First-principles data

LDA run on trigonal MoTaLiO₆ in No. 159 finished: E_form = -2.64 eV per atom
r²SCAN run on tetragonal Fe₂BaSe₄ in No. 87 finished: ρ = 5.14 g/cm³, atomization energy per atom = 4.09 eV per atom
DD-r2SCANH with spin-orbit coupling run on orthorhombic ordered Ba₀.₁₂₅Ca₀.₈₇₅BrF in No. 35 finished: calculated bandgap = 7.75 eV
DD-RSH-CAM with spin-orbit coupling run on SbSeI in Pnma finished: calculated excess of the smallest direct bandgap over the fundamental bandgap at the DD-RSH-CAM level = 0.03 eV
strained cells' stresses (r2SCAN) run on trigonal TiZr₂Pb₃O₉ in No. 156 finished: longitudinal elastic modulus (AMSET input) = 177 GPa
Boltzmann equation in r2SCAN run on monoclinic FePS in No. 14, temperature: 300 finished: direction-averaged lattice contribution to the thermal conductivity at 300 K from Boltzmann transport theory at the r2SCAN level = 53.61 W/m·K, coherence fraction κC/(κP + κC) at 300 K from r2SCAN BTE calculations = 0.0 %
r²SCAN run on orthorhombic CoLuSi in No. 62 finished: charge-current spin polarization Pj (majority spin positive) = 0.0 %, minimum directional plasma frequency = 1.69 eV, largest principal plasma frequency = 3.39 eV, ρ0λ = 21.0 10⁻¹⁶ Ω m², resistivity times electron mean free path along the axis where the product is smallest = 11.5 10⁻¹⁶ Ω m², resistivity–mean free path product along the least favorable axis = 46.3 10⁻¹⁶ Ω m²
HSE06 run on Na2CdSe2 in P-4m2 finished: calculated minimum direct energy gap = 1.87 eV
PBEsol run on LiNb2ReIn2 in P4/mmm finished: volume per atom = 17.6 Å3/atom
r2SCAN+rVV10 run on tetragonal Ba₅H₂O₂I₄ in No. 81 finished: ρ = 4.86 g/cm³, decomposition energy (negative if stable) = 123 meV atom⁻¹, atomization energy per atom = 4.08 eV per atom
r²SCAN run on Ba2LuBiO6 in Fm-3m (remark: without LO-TO splitting) finished: ω_max(Γ) = 706 cm^-1
HSE06 run on LiSrP in Pnma finished: calculated minimum direct energy gap = 1.88 eV
r²SCAN run on Cs6W2MoO12 in Fddd finished: total magnetic moment per atom = 0.00 μ_B/atom
HSE06 run on monoclinic ordered Sn₀.₅Ge₀.₅F₂ in No. 4 finished: calculated minimum direct energy gap = 5.17 eV
HSE06 run on tetragonal AlPS₄ in No. 82 finished: calculated minimum direct energy gap = 3.64 eV
DD-r2SCANH with spin-orbit coupling run on monoclinic SnMgK₂S₄ in No. 10 finished: offset of the lowest direct gap above the band gap computed with DD-r²SCANH = 0.02 eV
phonons alone in PBEsol, at 300 K run on tetragonal Sn₂AgLi₂ in No. 141 finished: 300 K mean free path of conduction electrons = 13.7 nm
r2SCAN+D4 run on monoclinic NO₂ClF₄ in No. 12 finished: E_form = -0.59 eV per atom
r²SCAN run on tetragonal RaLiCl₃ in No. 127 finished: total magnetic moment per atom = 0.00 μ_B/atom
r²SCAN run on RbAuN4 in I4/mmm finished: volume per atom = 27.2 Å3/atom
r²SCAN run on monoclinic Fe₂LaSrN₃ in No. 5 finished: average electron effective mass = 4.56 mₑ
r2SCAN+rVV10 run on In9Ta4F24 in P-1 finished: volume per atom = 17.3 Å3/atom
r2SCAN+U run on triclinic Mn₂F₅ in No. 2 finished: shear modulus = 30 GPa, Young's modulus = 78 GPa
r2SCAN+rVV10 run on trigonal Cs₃As₂Cl₉ in No. 164 finished: volume per atom = 29.5 Å3/atom
HSE06 run on Hg2As3Br in C2/c finished: calculated minimum direct energy gap = 1.82 eV
r²SCAN run on Sc2TcSi in Fm-3m finished: E_form = -0.50 eV per atom
HSE06 run on tetragonal PdBeS₂ in No. 131 finished: E_form = -0.86 eV per atom
r2SCAN+rVV10 run on tetragonal Ga₂CdTe₄ in No. 111 finished: total magnetic moment per atom = 0.00 μ_B/atom
r²SCAN run on orthorhombic NbNd₃O₇ in No. 20 finished: E_form = -3.51 eV per atom
r2SCAN+rVV10 run on triclinic Pb₅Ba₃S₈ in No. 1 finished: effective hole mass mh* along the direction of largest mass = 0.42 mₑ, VB1–VB2 splitting at the VBM = 0.21 eV, closest approach in energy of the next band to the lowest conduction band in the vicinity of the CBM = 0.04 eV, minimum splitting between the top two valence bands near the VBM = 0.15 eV, abs(Ec↑ − Ec↓) = 0.00 eV, energy separation between the VBM and the opposite-spin valence band edge = 0.00 eV
r²SCAN run on tetragonal Be₂CuBS₄ in No. 82 finished: total magnetic moment per atom = 0.00 μ_B/atom
r2SCAN+rVV10 run on orthorhombic TiK₂O₂F₂ in No. 42 finished: total magnetic moment per atom = 0.00 μ_B/atom